Calculated properties

r2SCAN meta-GGA gives ordered ZnSe₀.₅S₀.₅ (space group R3m) a frequency of the most intense Raman mode of 188 cm^-1, a Raman peak area percent (strongest line) of 57, a Raman efficiency of the strongest peak of 43 ×10⁻⁹ per cm per sr, a combined scattering efficiency of all Raman-active modes of 75 ×10⁻⁹ per cm per sr and an isotropic average of the electronic dielectric tensor of 5.91. r2SCAN+rVV10 and r2SCAN predicts that ZrSe2 (space group R-3m) has a frequency of the most intense Raman mode of 195 cm^-1, a Raman peak area percent (strongest line) of 77, a Raman efficiency of the strongest peak of 7800 ×10⁻⁹ per cm per sr, a combined scattering efficiency of all Raman-active modes of 10000 ×10⁻⁹ per cm per sr and an isotropic average of the electronic dielectric tensor of 10.03. r2SCAN+rVV10 and r2SCAN gives La5AgSe8 (space group I-4) a frequency of the most intense Raman mode of 151 cm^-1, a Raman peak area percent (strongest line) of 15, a Raman efficiency of the strongest peak of 400 ×10⁻⁹ per cm per sr, a combined scattering efficiency of all Raman-active modes of 2700 ×10⁻⁹ per cm per sr and an isotropic average of the electronic dielectric tensor of 8.55. r2SCAN meta-GGA predicts that Ge3SiO8 (space group P3221) has a frequency of the most intense Raman mode of 443 cm^-1, a Raman peak area percent (strongest line) of 63, a Raman efficiency of the strongest peak of 190 ×10⁻⁹ per cm per sr, a combined scattering efficiency of all Raman-active modes of 300 ×10⁻⁹ per cm per sr and an isotropic average of the electronic dielectric tensor of 2.79. r2SCAN+rVV10 and r2SCAN gives ordered Mg₀.₅Cd₀.₅GeAs₂ (space group I-4) a frequency of the most intense Raman mode of 103 cm^-1, a Raman peak area percent (strongest line) of 21, a Raman efficiency of the strongest peak of 3500 ×10⁻⁹ per cm per sr, a combined scattering efficiency of all Raman-active modes of 16000 ×10⁻⁹ per cm per sr and an isotropic average of the electronic dielectric tensor of 11.67. r2SCAN+rVV10 and r2SCAN predicts that Rb₂Se₃ (space group Cmc2₁) has a frequency of the most intense Raman mode of 246 cm^-1, a Raman peak area percent (strongest line) of 44, a Raman efficiency of the strongest peak of 16000 ×10⁻⁹ per cm per sr, a combined scattering efficiency of all Raman-active modes of 36000 ×10⁻⁹ per cm per sr and an isotropic average of the electronic dielectric tensor of 5.08. r2SCAN meta-GGA gives Au₂O₃ (auric oxide) (space group Fdd2) a frequency of the most intense Raman mode of 387 cm^-1, a Raman peak area percent (strongest line) of 33, a Raman efficiency of the strongest peak of 2200 ×10⁻⁹ per cm per sr, a combined scattering efficiency of all Raman-active modes of 6700 ×10⁻⁹ per cm per sr and an isotropic average of the electronic dielectric tensor of 7.95. r2SCAN+rVV10 and r2SCAN gives Ba₅Bi₃F (space group I4/mcm) a frequency of the most intense Raman mode of 70 cm^-1, a Raman peak area percent (strongest line) of 37, a Raman efficiency of the strongest peak of 11000 ×10⁻⁹ per cm per sr, a combined scattering efficiency of all Raman-active modes of 31000 ×10⁻⁹ per cm per sr and an isotropic average of the electronic dielectric tensor of 10.11. r2SCAN meta-GGA gives Cu₃VTe₂Se₂ (space group Cmm2) a frequency of the most intense Raman mode of 198 cm^-1, a Raman peak area percent (strongest line) of 43, a Raman efficiency of the strongest peak of 8900 ×10⁻⁹ per cm per sr, a combined scattering efficiency of all Raman-active modes of 21000 ×10⁻⁹ per cm per sr and an isotropic average of the electronic dielectric tensor of 9.00. r2SCAN meta-GGA predicts that CaCu₂SiSe₄ (space group I-42m) has a frequency of the most intense Raman mode of 227 cm^-1, a Raman peak area percent (strongest line) of 38, a Raman efficiency of the strongest peak of 2200 ×10⁻⁹ per cm per sr, a combined scattering efficiency of all Raman-active modes of 6000 ×10⁻⁹ per cm per sr and an isotropic average of the electronic dielectric tensor of 6.99. r2SCAN+rVV10 and r2SCAN predicts that BaSe₂S (space group P-42₁m) has a frequency of the most intense Raman mode of 335 cm^-1, a Raman peak area percent (strongest line) of 41, a Raman efficiency of the strongest peak of 3100 ×10⁻⁹ per cm per sr, a combined scattering efficiency of all Raman-active modes of 7500 ×10⁻⁹ per cm per sr and an isotropic average of the electronic dielectric tensor of 6.42. r2SCAN meta-GGA gives Ca₂HfO₄ (space group Pbca) a frequency of the most intense Raman mode of 611 cm^-1, a Raman peak area percent (strongest line) of 13, a Raman efficiency of the strongest peak of 24 ×10⁻⁹ per cm per sr, a combined scattering efficiency of all Raman-active modes of 190 ×10⁻⁹ per cm per sr and an isotropic average of the electronic dielectric tensor of 3.72. r2SCAN meta-GGA gives Mg₂(BO₃)F (space group Pnma) a frequency of the most intense Raman mode of 981 cm^-1, a Raman peak area percent (strongest line) of 44, a Raman efficiency of the strongest peak of 10 ×10⁻⁹ per cm per sr, a combined scattering efficiency of all Raman-active modes of 23 ×10⁻⁹ per cm per sr and an isotropic average of the electronic dielectric tensor of 2.53. r2SCAN meta-GGA predicts that GaF₃ (gallium trifluoride) (space group R-3c) has a frequency of the most intense Raman mode of 237 cm^-1, a Raman peak area percent (strongest line) of 93, a Raman efficiency of the strongest peak of 46 ×10⁻⁹ per cm per sr, a combined scattering efficiency of all Raman-active modes of 50 ×10⁻⁹ per cm per sr and an isotropic average of the electronic dielectric tensor of 2.23. r2SCAN+rVV10 and r2SCAN gives AgIn₅Te₈ (space group P-42m) a frequency of the most intense Raman mode of 98 cm^-1, a Raman peak area percent (strongest line) of 26, a Raman efficiency of the strongest peak of 13000 ×10⁻⁹ per cm per sr, a combined scattering efficiency of all Raman-active modes of 52000 ×10⁻⁹ per cm per sr and an isotropic average of the electronic dielectric tensor of 9.36. r2SCAN meta-GGA predicts that SnNb₂O₆ (tin niobate) (space group R3m) has a frequency of the most intense Raman mode of 648 cm^-1, a Raman peak area percent (strongest line) of 24, a Raman efficiency of the strongest peak of 1600 ×10⁻⁹ per cm per sr, a combined scattering efficiency of all Raman-active modes of 6600 ×10⁻⁹ per cm per sr and an isotropic average of the electronic dielectric tensor of 5.49. r2SCAN+rVV10 and r2SCAN predicts that Rb₃SmP₂S₈ (space group P2₁) has a frequency of the most intense Raman mode of 429 cm^-1, a Raman peak area percent (strongest line) of 35, a Raman efficiency of the strongest peak of 480 ×10⁻⁹ per cm per sr, a combined scattering efficiency of all Raman-active modes of 1400 ×10⁻⁹ per cm per sr and an isotropic average of the electronic dielectric tensor of 3.99. r2SCAN+rVV10 and r2SCAN gives Ba2ZrSe2S2 (space group I4/mmm) a frequency of the most intense Raman mode of 189 cm^-1, a Raman peak area percent (strongest line) of 90, a Raman efficiency of the strongest peak of 1300 ×10⁻⁹ per cm per sr, a combined scattering efficiency of all Raman-active modes of 1400 ×10⁻⁹ per cm per sr and an isotropic average of the electronic dielectric tensor of 6.99. r2SCAN meta-GGA gives NaAlO2 (space group Pna21) a frequency of the most intense Raman mode of 435 cm^-1, a Raman peak area percent (strongest line) of 38, a Raman efficiency of the strongest peak of 14 ×10⁻⁹ per cm per sr, a combined scattering efficiency of all Raman-active modes of 36 ×10⁻⁹ per cm per sr and an isotropic average of the electronic dielectric tensor of 2.49. r2SCAN meta-GGA gives orthorhombic lanthanum dititanate (space group Cmc2₁) a frequency of the most intense Raman mode of 225 cm^-1, a Raman peak area percent (strongest line) of 11, a Raman efficiency of the strongest peak of 360 ×10⁻⁹ per cm per sr, a combined scattering efficiency of all Raman-active modes of 3400 ×10⁻⁹ per cm per sr and an isotropic average of the electronic dielectric tensor of 5.16. r2SCAN meta-GGA predicts that CaB₂C₆ (space group Fmm2) has a frequency of the most intense Raman mode of 1400 cm^-1, a Raman peak area percent (strongest line) of 34, a Raman efficiency of the strongest peak of 30000 ×10⁻⁹ per cm per sr, a combined scattering efficiency of all Raman-active modes of 87000 ×10⁻⁹ per cm per sr and an isotropic average of the electronic dielectric tensor of 10.13. r2SCAN meta-GGA predicts that BaMg2(AsO4)2 (space group R-3) has a frequency of the most intense Raman mode of 829 cm^-1, a Raman peak area percent (strongest line) of 46, a Raman efficiency of the strongest peak of 150 ×10⁻⁹ per cm per sr, a combined scattering efficiency of all Raman-active modes of 320 ×10⁻⁹ per cm per sr and an isotropic average of the electronic dielectric tensor of 2.99. r2SCAN meta-GGA gives Na₄Ga₃Si₃O₁₂Br sodalite a frequency of the most intense Raman mode of 470 cm^-1, a Raman peak area percent (strongest line) of 62, a Raman efficiency of the strongest peak of 42 ×10⁻⁹ per cm per sr, a combined scattering efficiency of all Raman-active modes of 68 ×10⁻⁹ per cm per sr and an isotropic average of the electronic dielectric tensor of 2.38. r2SCAN+rVV10 and r2SCAN predicts that Ge₂O₃(SO₄) (space group Pmn2₁) has a frequency of the most intense Raman mode of 369 cm^-1, a Raman peak area percent (strongest line) of 21, a Raman efficiency of the strongest peak of 73 ×10⁻⁹ per cm per sr, a combined scattering efficiency of all Raman-active modes of 340 ×10⁻⁹ per cm per sr and an isotropic average of the electronic dielectric tensor of 2.57.